r²SCAN on r²SCAN+rVV10 geometries run on bare RuAl (110) substrate, reacted SF4 (split into FS (on Ru), F (on Al) and 2 × F (on Al and Ru)), surface coverage 1.00 nm⁻² (remark: other products may be lower) finished: work function with the adsorbate = 5.53 eV
r²SCAN on r²SCAN+rVV10 geometries run on bare TiN (100) substrate, intact adsorbed OH, surface coverage 0.86 nm⁻² finished: work function with the adsorbate = 2.96 eV
r²SCAN on r²SCAN+rVV10 geometries run on bare (110)-oriented molybdenum surface, intact adsorbed Sn(NMe2)4, surface coverage 0.89 nm⁻² (remark: at best metastable, as a reacted form is lower) finished: work function with the adsorbate = 3.67 eV
r²SCAN on r²SCAN+rVV10 geometries run on bare (0001)-oriented ruthenium surface, reacted Si2H6 (split into H2Si2 (on Ru) and 4 × H (on Ru)), surface coverage 0.99 nm⁻² (remark: other products may be lower) finished: work function with the adsorbate = 4.70 eV
r²SCAN on r²SCAN+rVV10 geometries run on Ir(111)-(2×2) with 0.25 ML of O in fcc sites, reacted HBr (split into Br (on Ir) and H (on O)), surface coverage 0.98 nm⁻² (remark: other products may be lower) finished: work function with the adsorbate = 5.46 eV
r²SCAN on r²SCAN+rVV10 geometries run on bare (110)-oriented tungsten surface, reacted W(CO)6 (split into C5O5W (on W) and CO (on W)), surface coverage 0.88 nm⁻² (remark: other products may be lower) finished: work function with the adsorbate = 5.15 eV
r²SCAN on r²SCAN+rVV10 geometries run on bare NiAl(110), reacted O2 (split into 2 × O (on Al and Ni)), coverage 1.08 per nm² (remark: other products may be lower) finished: work function with the adsorbate = 4.96 eV
r²SCAN on r²SCAN+rVV10 geometries run on uncovered, distorted (100) face of TaN in its cubic phase, intact adsorbed pyridine, surface coverage 0.65 nm⁻² (remark: the thin slab distorts; the surface is metastable, as it has a lower form) finished: work function with the adsorbate = 3.26 eV
r²SCAN on r²SCAN+rVV10 geometries run on bare (111)-oriented rhodium surface, intact adsorbed SiMe2(NMe2)2, surface coverage 1.01 nm⁻² finished: work function with the adsorbate = 3.12 eV
r²SCAN on r²SCAN+rVV10 geometries run on clean CoSi2(111) surface with Si–Co–Si trilayer termination, intact adsorbed CF3COOH, surface coverage 0.91 nm⁻² (remark: at best metastable, as a reacted form is lower) finished: work function with the adsorbate = 5.04 eV
r²SCAN on r²SCAN+rVV10 geometries run on bare Cu(111), intact adsorbed BCl3, coverage 1.14 per nm² finished: work function with the adsorbate = 4.87 eV
r²SCAN on r²SCAN+rVV10 geometries run on bare NiSi (010) substrate (Pnma axes, b < a, c), intact adsorbed Mo(CO)6, surface coverage 0.89 nm⁻² (remark: the thin slab distorts; the surface is metastable, as it has a lower form; at best metastable, as a reacted form is lower; a bond of the surface opens) finished: work function with the adsorbate = 5.01 eV